HSE06 on r²SCAN+rVV10 geometries predicts that Pca21-phase Hf$_{0.5}$Zr$_{0.5}$O$_2$ doped with 6.25% Y and 3.12% Ge (cation-site basis) and containing 1.56% compensating O vacancies (O-site basis) (stress-free, one quasi-random Zr15Hf14Y2GeO63 cell, lowest unconstrained path found for polarization reversal in 32 formula units) has a calculated band gap (at the transition state) of 5.28 eV.
HSE06 on r²SCAN+rVV10 geometries gives calcium and titanium co-doped zinc blende GaN, 25 at.% Ca and 25 at.% Ti on the cation sublattice (stress-free, one quasi-random Ga24Ca12Ti12N48 cell) (remark: this method missed its lab check) a calculated band gap (counting any defect levels) of 2.05 eV.